According to r2SCAN meta-GGA, Ba2IrAuC (P4/mmm) has a formation energy from the elements of -0.43 eV atom⁻¹.
At the r2SCAN meta-GGA level, Na4SrHg3F12 (Im-3) shows an electron density-of-states effective mass of 0.70 m₀, a conduction band effective density of states Nc at room temperature of 1.5e+19 cm^-3, a spacing of the two lowest CBs of 1.77 eV and a splitting of the top two valence bands of 0.00 eV.